Computed values

PBE gives P substituting for C in Hf4C3N (Pm-3m) (1 in 12) (remark: doubtful) a substitution energy E_sub of 1.13 eV.
SevenNet-l3i5 (machine-learned potential) gives TiAl3O6 (R3) a formation energy of -2.91 eV atom⁻¹.
PBEsol gives Sn4GeSeTe4 (Cm, no. 8) a lattice parameter along the a axis of 7.513 Å, a lattice constant b of 4.338 Å and a unit-cell edge length c of 18.04 Å.
LDA predicts that the B2NAs (010) surface (C2/m, no. 12) (thickness t = 5.3 Å) (remark: doubtful: the gap is so narrow that the bands may be crossed or inverted) has a computed minimum direct band gap of 0.464 eV.
r2SCAN gives the Hf4ZrC5 (110) surface (C2/m, no. 12) (thickness t = 12.3 Å) an electron work function of 3.67 eV.
HSEsol gives a neutral missing zirconium atom (VZr) in Ba3Zr2O7 (I4/mmm, no. 139) (cell size N_atoms = 24) a computed widest DOS gap near the Fermi level E_F of 2.268 eV, a computed gap between the highest occupied and lowest unoccupied levels of 0.000 eV, a net spin magnetic moment per cell of 4 μ_B and a maximum local spin moment of 0.885 μ_B.
PBE gives the Ba2OS (11-20) surface (P3m1, no. 156) (thickness t = 4.6 Å) an average nearest-neighbor distance ⟨d_NN⟩ of 2.577 Å, a separation of the film's two opposite outermost atomic planes of 2.653 Å and a separation of the closest pair of atoms of 2.429 Å.
BLYP predicts that the MoNiSi (110) surface (F-43m, no. 216) (thickness t = 3.9 Å) has an electron work function of 3.99 eV.
PBE gives SnGe4SiN8 (C2/m, no. 12) a lattice parameter along the a axis of 10.24 Å, a lattice constant b of 5.899 Å and a unit-cell edge length c of 5.954 Å.
PBEsol gives the (110) surface of Na3Cu2F5 (I4/mmm) (9.5 Å film) a surface energy γ of 0.06 J/m^2.
PBE+D3(BJ) gives a two-dimensional structure of In2SeS (P3m1, no. 156) (number of layers: 2) an E_vac − E_CBM of 4.57 eV.
PBE gives the LiAgH3 (11-20) surface (R3c, no. 161) (thickness t = 7.5 Å) a separation of the film's two opposite outermost atomic planes of 6.999 Å and a separation of the closest pair of atoms of 1.694 Å.